Calculated properties

| crystal | case | functional | remark | ΔEf (q = -1, EF = E_VBM) at a hydrostatic volume change ΔV/V0 = +1.5% [meV] | E_form(ε_biax = +2%) − E_form(ε_biax = 0), (001) plane, q = -1, EF = EV [meV] |
|---|---|---|---|---|---|
| gallium nitride (GaN) | F–Zn complex (F(N)–Zn(Ga)), energetically preferred configuration in each charge state | HSE06 | a charge isn't stable at this strain; not checked against measurements | -127 | -259 |